First-principles data

W₇Sn₈AgO₃₂ (space group P1) by r2SCAN → shear modulus of elasticity 42 GPa, Young's modulus 106 GPa